Simulation summary

When an O atom (bonded to 1 In and 2 Ga; 3.35 Å from the defect) at interstitial H (charge +1; as a hydroxyl; nearest metals Ga at 2.4 Å, Ga at 2.5 Å, In at 2.5 Å, In at 2.6 Å and Zn at 3.3 Å) in amorphous form of InGaZnO4 is calculated with r2SCAN meta-GGA (remark: not checked against measurements; a learned potential made the glass; without the cell's charged background, about 0.2 eV higher per unit of positive charge; with the core hole its sign may differ), the initial-state contribution to the O 1s binding energy shift from the average over O atoms in the defect-free film is 0.14 eV and the initial-state O 1s core-level binding energy shift relative to the same atom in the defect-free structure is 0.28 eV.